GGA-PBEsol run on Bi2ZrMg (R-3m) finished: ΔH_f = -0.21 eV atom⁻¹
GGA-PBEsol run on NbW7 (P-4m2) finished: ΔH_f = 0.07 eV atom⁻¹
PET-OMat-S (machine-learned potential) run on RuCo2Ni2Si10 (R3m) finished: ΔH_f = -0.39 eV atom⁻¹
GGA-PBEsol run on Ti2WHfO8 (Pmm2) finished: ΔH_f = -2.77 eV atom⁻¹
PET-OMat-S (machine-learned potential) run on Cs3LiBrICl2 (P4/mmm) finished: ΔH_f = -1.72 eV atom⁻¹
DFT-LDA run on In3PAs2 (I-4m2) finished: ΔH_f = -0.21 eV atom⁻¹
r²SCAN+D3(BJ) run on Al4TeSe2S (P3m1) (remark: doubtful: it includes the strain energy of another functional's geometry) finished: ΔH_f = -0.73 eV atom⁻¹
GGA-PBEsol run on delafossite copper gallium oxide (R-3m) finished: ΔH_f = -1.41 eV atom⁻¹
rev-vdW-DF2 run on MnCl2 (manganese chloride) (P-3m1) (remark: not the ground state) finished: ΔH_f = -1.17 eV atom⁻¹; vs measured: MnCl2 (CdCl2 type, R-3m): formation enthalpy = -115.2 kcal/mol, or -1.665 eV/atom (298 K)
GGA-PBE run on Ni9BaAs5 (P63/mmc) finished: ΔH_f = -0.46 eV atom⁻¹
MACE-MPA-0 (machine-learned potential) run on SnTiSr2O6 (P4/mbm) finished: ΔH_f = -2.83 eV atom⁻¹
GGA-PBE run on NbTaNa2O6 (P4/mmm) finished: ΔH_f = -2.56 eV atom⁻¹
DFT-LDA run on TiWS3Se (Cm) (remark: doubtful: it includes the strain energy of another functional's geometry) finished: ΔH_f = -1.18 eV atom⁻¹
GGA-PBE run on 10H-zinc sulphide (P63mc), relaxed from P63mc polymorph 1 (remark: doubtful: it includes the strain energy of another functional's geometry) finished: ΔH_f = -0.81 eV atom⁻¹; vs measured: ZnS (phase not stated): formation enthalpy = -205.3 kJ/mol (298 K)
GGA-PBEsol run on ScNbO4 (scandium niobate) (P-4m2) (remark: doubtful: it includes the strain energy of another functional's geometry) finished: ΔH_f = -3.15 eV atom⁻¹
RPBE run on LaLuTa2O8 (C2) (remark: doubtful: it includes the strain energy of another functional's geometry) finished: ΔH_f = -2.99 eV atom⁻¹